Computed values

We ran RPBE//rev-vdW-DF2 on NHNH_ad → 2 NH_ad on Ru(0001) and found that its activation barrier relative to the adsorbed reactant is 0.72 eV and its transition-state energy relative to the gas-phase reactant is -0.92 eV. When BHCl* → BH* + Cl* on Mo(110) is calculated with RPBE//rev-vdW-DF2, the activation barrier relative to the adsorbed reactant is 0.44 eV.